First-principles data

MgCdZn2Te4 (space group R3m) was studied in PET-MAD-S 1.6 (machine-learned potential), where its shear modulus (Hill average) equals 17.77 GPa, its Young's modulus (Hill average) equals 46.56 GPa, its elastic constant C11 equals 68.16 GPa, its elastic constant C12 equals 27.97 GPa, its elastic constant C13 equals 24.58 GPa and its elastic constant C33 equals 78.23 GPa.
ZrGeO4 (space group I41/amd) was studied in PET-OMAD-S (machine-learned potential), where its shear modulus (Hill average) equals 81.85 GPa, its Young's modulus (Hill average) equals 215.8 GPa, its elastic constant C11 equals 343.8 GPa, its elastic constant C12 equals 74.27 GPa, its elastic constant C13 equals 137.7 GPa and its elastic constant C33 equals 417.7 GPa.
Within PET-MAD-S 1.6 (machine-learned potential), Al6P5As (space group C222) is found to have a shear modulus (Hill average) of 46.14 GPa, a Young's modulus (Hill average) of 115.5 GPa, a Poisson's ratio (Hill average) of 0.252, a Vickers hardness (empirical estimate) of 6.966 GPa, a longitudinal speed of sound in a polycrystal of 7.323 km/s and a transverse speed of sound in a polycrystal of 4.218 km/s.
SrCaAsBr (space group R3m) was studied in PET-MAD-S 1.6+D3(BJ) (machine-learned potential), where its shear modulus (Hill average) equals 20.75 GPa, its Young's modulus (Hill average) equals 51.43 GPa, its elastic constant C11 equals 67.24 GPa, its elastic constant C12 equals 21.48 GPa, its elastic constant C13 equals 19.06 GPa and its elastic constant C33 equals 47.24 GPa.
Within DFT-LDA, PoTeCl2 (space group C2/m) is found to have a shear modulus (Hill average) of 14.27 GPa, a Young's modulus (Hill average) of 36.34 GPa, a highest zone-centre vibration of the computed cell of 251.7 cm⁻¹, an energy of mixing from PoCl and TeCl in the C2/m structure of 1.026 meV/atom and a Poisson's ratio (Hill average) of 0.274.
Within MACE-MPA-0 (machine-learned potential), Ta2TiSi3C6 (space group P3m1) is found to have a shear modulus (Hill average) of 70.52 GPa, a Young's modulus (Hill average) of 184.9 GPa, an elastic constant C11 of 284.1 GPa, an elastic constant C12 of 116.5 GPa, an elastic constant C13 of 97.55 GPa and an elastic constant C33 of 280.0 GPa.
MgTaNi2 (space group P4/mmm) was studied in PET-OMAD-S (machine-learned potential), where its shear modulus (Hill average) equals 49.58 GPa, its Young's modulus (Hill average) equals 128.4 GPa, its elastic constant C11 equals 156.7 GPa, its elastic constant C12 equals 114.3 GPa, its elastic constant C13 equals 61.37 GPa and its elastic constant C33 equals 160.9 GPa.
Ta3W2Mo (space group P4/mmm) was studied in SevenNet-l3i5 (machine-learned potential), where its shear modulus (Hill average) equals 57.82 GPa, its Young's modulus (Hill average) equals 161.1 GPa, its elastic constant C11 equals 318.2 GPa, its elastic constant C12 equals 218.5 GPa, its elastic constant C13 equals 218.6 GPa and its elastic constant C33 equals 317.6 GPa.